Simulation summary

[HSE06] Mg2Zn3TeS4 [R3m]: computed E_gap = 1.47 eV